Calculated properties

Within PBE, MgZn2HgSe4 (space group Pmm2, No. 25) is found to have a mean atomic volume of 26.1 Å³ per atom.
the D023 ZrAl3(100) surface (space group I4/mmm, No. 139) (6.0 Å thick film) was studied in r²SCAN, where its D(E) averaged from about 0.2 eV below to about 0.2 eV above EF equals 0.628 states/eV per atom.
Within Stillinger-Weber (force field), ZnCd3SSeTe2 (space group Pmm2, No. 25) is found to have a G_VRH of 26.62 GPa, a VRH Young's modulus of 68.46 GPa, a maximum zone-centre phonon frequency ω_max of the modelled cell of 354.9 1/cm, an alloy formation enthalpy from the Pmm2 parent compounds Cd4SSeTe2 and Zn4SSeTe2 of 11.18 meV/atom, a Poisson's ratio (Hill) of 0.286 and a polycrystalline longitudinal sound velocity of 3.985 km/s.
Mg4TeSSe2 (space group P2/m, No. 10) was studied in HSE06, where its calculated electronic band gap equals 1.62 eV.
BaFe2S3 (space group Cmcm, No. 63) was studied in PBEsol, where its D(E) averaged from about 0.4 eV below to about 0.4 eV above EF equals 0.615 states/eV per atom.
Within PBEsol, the CoB(001) surface (space group Pnma, No. 62) (5.8 Å thick film) is found to have a mean nearest-neighbor separation of 1.884 Å, a height difference between the highest and lowest nuclei in the film of 4.571 Å and a min. internuclear distance of 1.726 Å.
Neutral indium on the aluminum site in CuPt-ordered In0.5Al0.5P (space group R3m, No. 160) (28 atoms per supercell) was studied in PBEsol, where its mean radial displacement of the defect's first coordination shell (positive outward) equals 0.140 Å and its largest displacement of a host atom equals 0.144 Å.
Within r²SCAN, the TaN(10-10) surface (space group P-62m, No. 189) (15.1 Å thick film) is found to have a D(E) averaged from about 0.2 eV below to about 0.2 eV above EF of 0.304 states/eV per atom.
Within r²SCAN, the ordered Ta0.5Nb0.5C(11-20) surface (space group R-3m, No. 166) (7.9 Å thick film) is found to have a D(E) averaged from about 0.2 eV below to about 0.2 eV above EF of 0.422 states/eV per atom.
ordered Sc0.6Al0.4N (space group C2/m, No. 12) was studied in PBEsol, where its lattice constant a equals 10.07 Å, its b-axis length equals 3.048 Å and its length of lattice vector c equals 7.488 Å.
ScNbH2 (space group Pmmm, No. 47) was studied in PBE, where its lattice constant a equals 3.069 Å, its b-axis length equals 3.089 Å and its length of lattice vector c equals 4.916 Å.
Within PBE, lead replacing thallium (site 2 of 3) in Tl6Sb5Bi (space group P-4m2, No. 115) (on 1 of 12 sublattice sites) is found to have a substitutional energy of 0.07 eV.
Within HSE06, a two-dimensional (2D) nanosheet of Hf2Zr2Se5S3 (remark: doubtful: it includes the strain energy of another functional's geometry) is found to have a mixing enthalpy ΔH_mix with respect to HfZrSe4 and HfZrS4 in the same 2D structure of 2.064 meV/atom.
Within PBEsol, Li substituting for Zn (next to 6 Ge, 4 Ti and 2 Zn) in Zn3Ti2Ge3 (space group C2/m) (1 in 9) is found to have a substitutional energy of -0.03 eV.
Within r²SCAN, the TiTaGe2Si2(110) surface (space group F222, No. 22) (4.2 Å thick film) (remark: doubtful: it includes the strain energy of another functional's geometry) is found to have a specific surface energy of 1.30 J/m2.
Within LDA, a two-dimensional (2D) nanosheet of TiPS3 (space group R-3, No. 148) (layer count 2) (remark: doubtful) is found to have a work function of 4.40 eV.
Within r²SCAN, the (11-20) surface of NaMoO2 (space group R-3m) (7.1 Å film) is found to have a D(E) averaged from about 0.2 eV below to about 0.2 eV above EF of 0.214 states/eV per atom.
Neutral silver on the zinc site in ZnAg3 (space group P63/mmc, No. 194) (24-atom supercell, Ag-rich conditions) was studied in MACE-MPA-0 (machine-learned potential), where its defect formation enthalpy ΔHf equals 0.04 eV.
CoAg2Cu (space group Ama2, No. 40) was studied in PBEsol, where its mean atomic volume equals 13.9 Å³ per atom.
the NiCuSi(110) surface (space group F-43m, No. 216) (9.5 Å thick film) was studied in PET-OMat-S (machine-learned potential), where its specific surface energy equals 1.38 J/m2.
the RuCoAl2(110) surface (space group P4/mmm, No. 123) (4.1 Å thick film) was studied in PBEsol, where its work function equals 4.81 eV.
Within HSE06, Al12As9SbP2 (space group Pm) is found to have a calculated electronic band gap of 1.97 eV.
Within PBE, the (100) surface of TiVO4 (space group Cmmm) (9.7 Å film) (remark: doubtful: it includes the strain energy of another functional's geometry) is found to have a specific surface energy of 0.61 J/m2.
The (110) surface of rock-salt PbTe (space group Fm-3m) (4.6 Å film) was studied in PBE, where its mean nearest-neighbor separation equals 3.057 Å, its height difference between the highest and lowest nuclei in the film equals 2.451 Å and its min. internuclear distance equals 3.057 Å.
CsPbBrCl2 (space group Pmn21, No. 31) was studied in PBEsol, where its direction-averaged hole mass mh (harmonic mean) equals 1.643 m₀ and its alloy formation enthalpy from the Pnma parent compounds CsPbBr3 and CsPbCl3 equals 1.814 meV/atom.
Substitutional gold in hcp Co (space group P63/mmc, No. 194) (with 4.17% gold) was studied in PBEsol, where its D(E) averaged from about 0.4 eV below to about 0.4 eV above EF equals 0.964 states/eV per atom, its spin polarisation near the Fermi level equals -51.93 %, its total magnetization of the cell equals 36.41 μB and its maximum local spin moment equals 1.601 μB.
The (11-20) surface of Al2PAs (space group R3m) (3.9 Å film) was studied in PBE0@PBE, where its calculated electronic band gap equals 3.51 eV.
Within PET-OMat-S (machine-learned potential), the IrCoNiCu(110) surface (space group Pmm2, No. 25) (4.2 Å thick film) is found to have a specific surface energy of 1.92 J/m2.
Experiment gives NiBi (P63/mmc) a = 4.07, c = 5.33 Å (anti-NiAs type, 298 K). Within PBEsol, NiAs-type NiBi (space group P63/mmc, No. 194) is found to have a lattice constant a of 4.109 Å and a length of lattice vector c of 5.163 Å.
Within PBE, Ti3VO8 (space group Cm) is found to have a total magnetic moment per atom of 0.08 μB per atom.
the ordered Sc0.6Ga0.4N(110) surface (space group I4/mmm, No. 139) (6.6 Å thick film) was studied in PBEsol, where its mean nearest-neighbor separation equals 2.120 Å, its height difference between the highest and lowest nuclei in the film equals 4.410 Å and its min. internuclear distance equals 2.035 Å.
Within HSE06@PBE, ordered SnS0.5Se0.5 (space group P21/m, No. 11) is found to have a calculated Eg (direct) of 1.173 eV.